First-principles data

silicon (space group Fd-3m) substitutionally doped with cadmium to 3.9×10²⁰ atoms/cm³ (0.781 atomic percent) (periodic charge-neutral doping, pristine r2SCAN lattice constants, SOC not included) was studied in r2SCAN (remark: not checked against measurements; its carriers are neither clearly free nor bound), where its doping-induced conduction band edge shift (aligned at the host cores) equals 0.035 eV, its unfolded weight at the conduction band edge Ec equals 98 %, its projection of the CBM state onto Cd equals 0.6 % and its energy of the minority-spin conduction band edge relative to the majority-spin edge equals 0.008 eV.
Nb_Ga in GaN (charge 0, spin 1, about C3v symmetry, nucleus: N with 3 Ga at 1.93 to 1.94 Å and 1 Nb at 2.07 Å, 2.07 Å from the atom with the most spin, mean of 3 alike) was studied in DD-PBE0 on HSE06 geometries, where its a_iso(¹⁴N) equals -2.41 MHz, its ¹⁴N anisotropic hyperfine constant b (A∥ = a + 2b) equals 0.65 MHz, its ¹⁴N quadrupole coupling constant e²qQ/h equals -1.50 MHz and its Voronoi spin population of the atom equals 0.062 electrons.
Within ωB97M-V/SMD//B3LYP-D4, neutral Si–Ge bond hydrolysis in Si(OH)2F–GeH3 (SiGe cluster model) in water (associative mechanism, in pure water, 3 extra water molecules treated explicitly) (remark: this method missed its lab check) is found to have a ΔGRC relative to isolated reactants (T = 25 °C) of 9.2 kJ mol⁻¹, a Gibbs activation energy ΔG‡ of TS1 measured from the separate reactants (2 H transfers with formation of the Si-O bond, 25 °C) of 64.4 kJ mol⁻¹, a Gibbs free energy of the first intermediate (adduct) relative to the separated reactants at 25 °C of 52.2 kJ mol⁻¹, a ΔG‡(TS2) with respect to the separated reactants for Si–Ge bond scission at 25 °C of 70.9 kJ mol⁻¹, a relative Gibbs energy ΔG of INT2 (bond cleaved, incoming group bound to the central atom, 25 °C, separated reactants as zero) of 43.9 kJ mol⁻¹ and a ΔG(separated reactants → H-transfer TS3) at 25 °C of 48.7 kJ mol⁻¹.
Within optB88-vdW//rev-vdW-DF2, the reaction Si3H8* → SiH3SiHSiH3* + H* on Co/Si-terminated CoSi(100) precovered with 1.9 (EtCp) per nm² (1.56 nm² cell) (remark: not checked against measurements; it may split as it lands) is found to have a ΔE of reaction with adsorbates at infinite separation of -0.34 eV.